At the DFT (r2SCAN) level, the (0001) surface of In2Se (space group P63/mmc) (5.6 Å film) shows an electron affinity of 3.54 eV.
According to MGGAC, a 2D sheet of Li2TeI6 (space group R-3) (1-layer slab) has an electron affinity of 4.21 eV.
At the PBEsol+DMFT level, the (110) face of Fe-Co-Ni compound Fe3Co2Ni (space group P4mm) (thickness t = 5.2 Å) shows a largest lasting moment of a d shell in the paramagnet of 2.581 μB and a largest instantaneous moment of a d shell of 2.784 μB.
At the DFT (PBEsol) level, the (110) face of Pd-Zn-In compound Pd8ZnIn2 (space group C2/m) (thickness t = 3.9 Å) shows a surface energy of 1.73 J/m².
At the TASK level, the GaSiO3(11-20) surface (space group P-31m) (thickness t = 4.7 Å) (remark: doubtful: the cells may differ in a second way, such as a distortion that only some of them made, so their differences needn't come from the stated change) shows an electron affinity of 2.37 eV.
According to vdW-DF2, the Zn4O3S(100) surface (space group I-42m) (thickness t = 7.2 Å) (remark: doubtful: it includes the strain energy of another functional's geometry) has a surface energy of 1.51 J/m².
At the DFT (PBEsol) level, Re_Ge (site 1 of 3) in triclinic CaGe2O5 (1 out of 8) shows a net spin moment of the cell of 3 μB.
According to DFT (r2SCAN), the (100) face of uranium copper silicide UCu2Si2 (space group I4/mmm) (thickness t = 5.8 Å) (remark: doubtful: the result may have an error that comes from the set-up or the analysis) has a largest spin moment on one atom of 2.701 μB.
At the TM level, the Ru-Ir-Co-Pt compound Ru2Ir2Co5Pt (space group C2/m) shows a calculated band gap of 0.00 eV.
According to hybrid DFT (HSE06), the (100) surface of RbLi2F3 (space group I4/mmm) (5.8 Å film) has a calculated band gap of 7.38 eV.
According to HLE16, neutral V_Al (site 2 of 5) in GaAl5P2As4 (space group P3m1) (cell size N_atoms = 48) (remark: doubtful: the moment doesn't fit the electron count, so bands are partly filled on this k-mesh) has a calculated widest gap near the Fermi level of 1.219 eV and a calculated gap between filled and empty levels of 0.000 eV.
At the OFR2 level, Pt_Au in Ti-Au-Al compound TiAu2Al (space group Fm-3m) (1 out of 16) shows a density of states within about 0.4 eV of the Fermi level of 0.571 states/eV per atom.